Calculated properties

Formula & Symmetry & Case & Functional & Remark & Result \\
\hline
reaction cyclo[CCCHCHCH]* → CCHCHCHC* on Al-terminated γ-TiAl(110) & - & - & rev-vdW-DF2 & - & transition-state C–C bond length for the bond being broken 2.02 Å; TS imaginary mode frequency with a frozen slab (absolute value) 396 cm^-1; Bader charge on the adsorbate in the transition state (net) -2.65 e; ZPE difference between transition state and initial state -0.05 eV \\
N-terminated (10$\bar{1}$1) surface of epsilon-phase TaN containing one Cl-on-Ta point defect at a depth of 3.3 Å & - & - & rev-vdW-DF2 & this method missed its lab check on pure metals & substitutional formation energy E$_{f}$ (μ_Cl from gaseous HCl minus 1/2 H$_{2}$, μ_Ta from bulk solid Ta) 6.19 eV \\
a free-standing (001) film of 6 cation layers cut from non-polar orthorhombic (Pbcn) HfO2 & - & indexed on a 4.9 × 5.7 × 5.2 Å cell, with 1 H2O taken up on each face per 28 Å² cell & one-shot HSE06 on r2SCAN+rVV10 orbitals and geometries & not checked against measurements; sensitive to the arrangement of H; the k-mesh can miss a band edge & electron affinity E$_{vac}$ − E$_{C}$ (bulk E$_{C}$, avg. of both faces) 0.91 eV \\
amorphous mixed oxide of indium, gallium and zinc in the atomic proportions 2:3:1 & - & In atom (bonded to 6 O; 3.99 Å from the defect) at interstitial H (charge -1; as a hydroxyl; nearest metals Ga at 2.3 Å, Ga at 2.4 Å, Ga at 2.5 Å, In at 2.5 Å and In at 2.8 Å) & DFT (r2SCAN) & such values missed their lab check, which had only other elements; a learned potential made the glass; it may ionize in a larger cell; metals trap two of the electrons, and in HSE06 such forms are almost never as stable as charge +1; the sign means little, as η is near 1 & C_Q (e²qQ/h) of ¹¹⁵In 126 MHz; quadrupolar asymmetry parameter η$_{Q}$ 0.92 \\
N$_{2}$O adsorbed on the clean Cu$_{2}$O(111) surface & - & not dissociated, surface concentration 0.81E14 cm-2 & rev-vdW-DF2//r2SCAN+rVV10 & distant slab atoms move, so it may depend on the cell's size; the surface is metastable, as it has a lower form & E$_{ad}$ (negative values indicate attraction to the surface) -0.72 eV \\
bare C54-TiSi2(001) & - & intact adsorbed pyridine, coverage 0.64 per nm² & r2SCAN on r2SCAN+rVV10 geometries & the thin slab distorts; the surface is metastable, as it has a lower form & work function of the adsorbate-covered surface 3.50 eV \\
a-InGaZnO$_{4}$ (low density, 4.75 g/cc) & - & O atom (neighbours Zn at 2.00 Å (which has 4 O), In at 2.03 Å (6 O), In at 2.09 Å (5 O); 3.78 Å from the defect) at an O vacancy (charge 0; the missing O was bonded to 3 In; nearest metals In at 1.9 Å, In at 2.1 Å, In at 2.4 Å, Ga at 3.3 Å and Ga at 3.6 Å) & r2SCAN ΔSCF & not checked against measurements; a learned potential made the glass & ΔE$_{B}$(O 1s) with respect to the pristine-film O average -0.93 eV \\
pair of neutral Al and Co atoms in vacuum & - & energies in the center-of-mass system, classical scattering by the repulsive branch of the lowest state identified & scalar-relativistic LDA & not checked against measurements & σ$_{MT}$(E = 100 eV) 2.76 Å²; σ$_{MT}$(E = 300 eV) 1.68 Å²; σ$_{MT}$(E = 1000 eV) 0.806 Å²; σ$_{MT}$(E = 3000 eV) 0.370 Å² \\
the reaction (CH3)2NNH2* → CH3N(CH2)NH2* + H* on Cu(111) & - & - & optB88-vdW//rev-vdW-DF2 & not checked against measurements & reaction energy relative to isolated adsorbed species, without coadsorbate interactions 0.66 eV \\
[Ga(H$_{2}$O)$_{6}$]³⁺ + C$_{3}$H$_{4}$N$_{2}$ ⇌ [Ga(C$_{3}$H$_{4}$N$_{2}$)(H$_{2}$O)$_{5}$]³⁺ + H$_{2}$O in water & - & ligand, in any protonation state: pyrazole & PBE0-D3(BJ)/SMD//B3LYP-D4 with no outer waters & the same calculation in ωB97M-V/SMD missed its lab check; the method's mean absolute error on like measurements is 8.8 log units & common logarithm of the equilibrium binding constant at 25 °C 4.0 \\
the gas-phase reaction WF6 + Si(OOH)(OSiH3)3 → W(OOSi(OSiH3)3)F5 + HF & - & second reactant: a molecular model of a hydroperoxide; surface modeled: silica & ωB97X-D3(BJ) & - & W–F bond distance (reacting bond, first reactant) 1.84 Å; W-F Mayer BO (reacting bond, reactant 1) 1.09; q$_{Hirshfeld}$(W) in the first reactant 0.99 e; second reactant's reacting H–O bond length 0.97 Å; Mayer bond order in reactant 2 of the H–O bond involved in the reaction 0.96 \\
the gas-phase dissociative electron attachment e⁻ + SnCl3(OAc) → SnCl2(OAc) + Cl⁻ & - & - & ωB97M-V//ωB97X-D3(BJ) & not checked against measurements & thermochemical threshold at 0 K -0.06 eV \\
gas-phase reaction Si(OEt)4 + H2O → Si(OH)(OEt)3 + EtOH & - & - & transition-state theory on ωB97M(2)//PBE0-D3(BJ) & not checked against measurements; the barrier from the reactants' complex may be much higher & log10(k$_{obs}$/s⁻¹) under pseudo-first-order conditions, 100 Pa co-reactant, 200 °C -8.4; log10(k$_{obs}$/s⁻¹) under pseudo-first-order conditions, 100 Pa co-reactant, 300 °C -6.7; log10(k$_{obs}$/s⁻¹) under pseudo-first-order conditions, 100 Pa co-reactant, 400 °C -5.4 \\
unsupported 5-cation-layer (111) slab cleaved from ferroelectric o-ZrO$_{2}$ (Pca21) & - & polar axis: c, cell: 1x2 (92 Å²), adsorbates: OH⁻ (positive face) and H⁺ (negative face), pairs per cell: 1 & r2SCAN+rVV10 & not checked against measurements & fraction of the bulk polar displacement present at the slab centre, along the bulk polar direction 89 %; magnitude of the in-plane cation off-centering relative to the anions at the slab center 0.227 Å; cation off-centering with respect to the anion sublattice in the middle of the film, toward the positive face 0.124 Å \\
SiH$_{3}$ on clean α-Al$_{2}$O$_{3}$(0001) & - & coverage 0.73 per nm², reacted: split into SiH2 (on O) and H (on Al), 1 Si-H bond opened & RPBE-D3//r2SCAN+rVV10 & not checked against measurements; other products may be lower & E$_{ads}$ for reactive adsorption from the gas phase (negative if exothermic) -1.41 eV \\
Zr2Ni2Sn & P42/mnm & r2SCAN structure & LAK + Boltzmann transport with a constant relaxation time & the same calculation in r2SCAN missed its lab check on Hall coefficients for a constant mean free path; the mean Hall coefficient's sign depends on the scattering that is assumed & initial slope dρ_H/dB of the ordinary Hall resistivity for B ∥ a at 295 K (negative if electron-like) 2.10 ×10⁻¹⁰ m³/C; ordinary Hall resistivity per unit field ρ$_{H}$/B at 295 K for weak B along c (negative for electron-like conduction) 1.14 ×10⁻¹⁰ m³/C; ordinary Hall effect (OHE) coefficient averaged over orientations at 295 K (weak field, negative for electrons) 1.78 ×10⁻¹⁰ m³/C \\
4H-silicon carbide & - & Cu-on-Si substitution, 4H polytype, charge +1, spin 1, on the hexagonal site of Si, about C1 symmetry, nucleus: Cu with 4 C at 2.00 to 2.02 Å, part of the defect, 2.01 Å from the atom with the most spin & PBEsol on HSE06 geometries & transition-metal guests' couplings missed their lab check; much of the isotropic part may be the PAW potential's error; the orbital term is left out, and may be large & copper-63 isotropic hyperfine parameter -65.3 MHz \\
electron-induced heterolytic cleavage BHBr → BBr⁺ + H⁻ in the gas phase & - & - & ωB97M-V//ωB97X-D3(BJ) & not checked against measurements & thermochemical threshold at 0 K 11.61 eV \\
gas-phase reaction Si(CH3)2(N(CH3)2)2 + SiH3NHSiH3 → Si(CH3)2(N(CH3)2)(N(SiH3)2) + HN(CH3)2 & - & second reactant: a molecular model of an imide bridge; surface modeled: silicon nitride & ωB97M-V//ωB97X-D3(BJ) & - & transmission coefficient κ (Eckart tunneling, highest TS, 100 °C) 1; transmission coefficient κ (Eckart tunneling, highest TS, 200 °C) 1; transmission coefficient κ (Eckart tunneling, highest TS, 300 °C) 1; transmission coefficient κ (Eckart tunneling, highest TS, 400 °C) 1 \\
gaseous ZnFBr & - & name: bromofluorozinc & ωB97M-V//ωB97X-D3(BJ) & - & VIE 11.23 eV \\
wurtzite AlN with Gd on 33.3% of the cation sites & - & (0001) film at 0% biaxial strain, one quasi-random Al32Gd16N48 cell, single domain & DFT-PBEsol & not checked against measurements & piezoelectric stress coefficient e$_{33}$ 1.93 C/m2; piezoelectric stress coefficient e$_{31}$ -0.77 C/m2; piezoelectric stress coefficient e$_{15}$ -0.45 C/m2; e$_{31}$,eff of a substrate-clamped thin film -1.80 C/m2 \\
zinc-blende InP & F-43m & interstitial As, with the pure elements as reservoirs & rev-vdW-DF2 with HSE06 band edges & a lower state may be missing; the guest may have taken a host atom's site; not checked against measurements & defect formation energy at mid-gap 2.85 eV; equilibrium charge state for a mid-gap Fermi level 1 e \\
N on O's site in amorphous In-Ga-Zn oxide (In:Ga:Zn = 10:1:1) & - & at an O site originally bonded to In at 2.01 Å, In at 2.12 Å, In at 2.14 Å & HISS & a learned potential made the glass; not checked against measurements, and a related check on crystals missed; one site in one model & (+/-) thermodynamic transition level below the conduction band edge 0.84 eV; (+/-) thermodynamic transition level above the valence band edge 2.13 eV \\
Hf$_{2}$PdSb$_{3}$ & P$\bar{4}$m2 & r²SCAN geometry & HSE06 + Boltzmann transport with a constant mean free path & the same calculation in r2SCAN missed its lab check; so anisotropic that a polycrystal's value can lie far from the mean & initial slope dρ_H/dB of the ordinary Hall resistivity for B ∥ a at 295 K (negative if electron-like) 9.14 ×10⁻¹⁰ m³/C; ordinary Hall resistivity per unit field ρ$_{H}$/B at 295 K for weak B along c (negative for electron-like conduction) -0.971 ×10⁻¹⁰ m³/C; ordinary Hall effect (OHE) coefficient averaged over orientations at 295 K (weak field, negative for electrons) 5.77 ×10⁻¹⁰ m³/C \\
diamond-cubic Ge & Fd-3m & interstitial W, in the lowest form on its migration path & DFT-PBEsol & a rival form or path lies close; the same calculation in r2SCAN missed its lab check & relaxation volume ΔV$_{rel}$ of the 0 charge state 11.0 Å³ \\
NH$_{3}$-covered Si-terminated TaSi$_{2}$(10$\bar{1}$2) & - & slab cell with a surface area of 1.53 nm² & rev-vdW-DF2 & - & φ (coverage 4.6 nm⁻²) 2.62 eV; mean Bader charge per adsorbate at 4.6 per nm² -0.05 e; φ (coverage 5.2 nm⁻²) 2.33 eV; mean Bader charge per adsorbate at 5.2 per nm² -0.07 e \\
an extra Ge atom in organosilicate glass (SiCOH) with two methyl groups to three Si & - & Fermi level at mid-gap & DD-PBE0 on r2SCAN geometries & not checked against measurements; the glass is a bond-switching model; no lower charge was tried & equilibrium charge state 0.00 e \\
SiCl$_{2}$ adsorbed on the Mo(110) surface & - & - & optB88-vdW//rev-vdW-DF2 & the same calculation in rev-vdW-DF2 missed its lab check & adsorption energy, with more negative values meaning stronger binding -2.98 eV; formation energy referenced to gas-phase HCl, SiH$_{4}$ and H$_{2}$ -3.23 eV \\
antipolar Pbca phase of ZrO$_{2}$ with 6.25% of the cations replaced by Gd, another 3.12% by Si and 1.56% of the O atoms removed for charge compensation & - & fully relaxed, single Zr$_{29}$Gd$_{2}$SiO$_{63}$ SQS & HSE06 on r2SCAN+rVV10 geometries & not checked against measurements; 4f levels left out & theoretical band gap (counting any defect levels) 5.37 eV \\
the gas-phase reaction GaMe3 + H2S → GaMe2(SH) + CH4 & - & - & PBE0-D3(BJ) & - & magnitude of the imaginary frequency at the transition state 1074 cm^-1; breaking S-H bond length in the transition state 1.599 Å; breaking Ga-C bond length in the transition state 2.150 Å; r‡(C···H), forming 1.529 Å; r‡(Ga···S), forming 2.510 Å \\
beta-gallium oxide & C2/m & Cl-on-O substitution, charge +1, on the O site with 3 Ga at 1.84 to 1.94 Å, atom: Ga with 3 O at 1.80 to 1.81 Å and 1 Cl at 2.27 Å, 2.3 Å from the defect & PBEsol ΔSCF on r2SCAN geometries & such values missed their lab check, which had only other elements & Ga 2p XPS chemical shift vs. the equivalent site in the defect-free crystal 0.89 eV; Ga 2p binding energy minus its site-averaged value in the defect-free lattice 0.96 eV \\
originally adsorbate-free Si(100) with buckled dimer rows in p(2×2) order, with 5.1 F nm⁻² added by adsorption & - & removal of one surface atom as SiF4(g), 1.18 nm² slab cell & RPBE//r2SCAN+rVV10 & not checked against measurements; an upper bound & energy required for removal at the least strongly held site found, any ligands being taken from the surface 3.40 eV \\